Simulation summary

Formula	Space group	Case	Theory	Remark	Result	measured
trigonal PbSiP$_2$	P3m1	-	r2SCAN	doubtful: it includes the strain energy of another functional's geometry	formation energy -0.01 eV/atom	-
Sn2Ge2SSe3	Pm	+1.5% biaxial strain in the (001) plane	rVV10	-	volume 26.8 Å³/atom	-
monoclinic TiTa$_5$Ru$_6$	P2/m	at 3 GPa	r2SCAN	-	density of states within about 0.4 eV of the Fermi level 0.556 states/eV per atom	-
tetragonal SrCaRu$_2$O$_6$	I$\bar{4}$2m	-	WC	-	magnetic moment 0.31 μB/atom	-
monoclinic FeNiP	Pm	+1% biaxial strain in the (010) plane	PBE	-	longest distance from Fe to its first shell of neighbours 2.720 Å; strain normal to the (010) plane -1.135 %	-
WMoTe4	-	sheet	PBE	-	lowest optical phonon at the zone centre (negative if imaginary) 70.85 cm⁻¹	-
FeSi	P63/mmc	started as wurtzite	PBE	-	density 4.418 g/cm³; mean distance to the nearest neighbour 2.283 Å; lattice constant a 3.995 Å; lattice constant c 4.565 Å; shortest distance from Fe to another atom 2.283 Å	FeSi (P213): density = 6.1 g/cm³ (300 K)
rock-salt AgCl	Fm-3m	-	HSE06@PBE	-	computed smallest direct gap 4.734 eV	smallest direct gap = 5.15 eV